{"formula": "Cu3Ga", "sg": "Pm-3m, cubic", "xc": "MS2", "density of states within about 0.4 eV of the Fermi level [states/eV per atom]": 0.294}
{"formula": "Ca6Pd2SbAu3", "sg": "Immm, orthorhombic", "xc": "DFT (PBEsol)", "density of states within about 0.4 eV of the Fermi level [states/eV per atom]": 0.425, "shear modulus (Hill average) [GPa]": 23.69, "Young's modulus (Hill average) [GPa]": 62.25, "highest zone-centre vibration of the computed cell [cm⁻¹]": 217.3, "energy of mixing from Ca2PdAu and Ca2SbAu in the Fm-3m structure [meV/atom]": 20.41, "Poisson's ratio (Hill average)": 0.314}
{"formula": "ZnCP2", "sg": "C2/m, monoclinic", "xc": "rVV10", "density of states within about 0.4 eV of the Fermi level [states/eV per atom]": 0.385, "shear modulus (Hill average) [GPa]": 11.75, "Young's modulus (Hill average) [GPa]": 32.48, "highest zone-centre vibration of the computed cell [cm⁻¹]": 1213, "Poisson's ratio (Hill average)": 0.382}
{"formula": "WMo3", "sg": "Immm, orthorhombic", "xc": "r2SCAN meta-GGA", "density of states within about 0.4 eV of the Fermi level [states/eV per atom]": 0.553, "highest zone-centre vibration of the computed cell [cm⁻¹]": 271.0}